- iridium cobalt ruthenium silicide (IrCo2RuSi4) in Pmmm, at 10 GPa: optB88-vdW DOS near E_F (about ±0.2 eV) 0.436 states/eV per atom
- CuInS4Sb in Imma: PBEsol θ_D^el 290.1 K